r2SCAN+D4 gives Bi2Ge2S5 (space group P-3m1) a crystal density of 5.65 g cm⁻³ and a signed distance to the hull of all other phases (positive above) of 90 meV atom⁻¹.